Computed values

[PW91] AlGaO3 (Pm) (remark: doubtful: it includes the strain energy of another functional's geometry): energy of mixing from Al2O3 and Ga2O3 in the R3m structure = 9.859 meV/atom
[MACE-MPA-0 (machine-learned potential)] Ti2C (Fd-3m): formation energy = -0.7 eV/atom
[PET-MAD-S 1.6 (machine-learned potential)] WMoSi4(101) surface (P4/mmm), t_film = 5.9 Å: surface energy = 2.4 J/m2
[DFT-PBEsol] t-ZrO2(100) surface, t_film = 7.1 Å: electron affinity = 2.4 eV; vs experiment: ZrO2 (phase not stated): electron affinity 2.5 eV
[DFT (LDA)] In4Ga2Se5S (Cm) (remark: doubtful: it includes the strain energy of another functional's geometry): formation energy = -0.5 eV/atom
[DFT-PBEsol] HfCoNiSi2 (I-4m2), (100) surface, 5.5 Å film (remark: doubtful: the cell's symmetry or starting geometry may have kept it from a lower structure): surface energy = 2.6 J/m2
[DFT-PBE] TiS(10-10) surface (P63/mmc), t_film = 5.6 Å: work function = 3.9 eV
[SevenNet-l3i5 (machine-learned potential)] Ta2W3Ge2Si8 (Fmm2): shear modulus (Hill average) = 93.18 GPa, Young's modulus (Hill average) = 243.1 GPa, Poisson's ratio (Hill average) = 0.304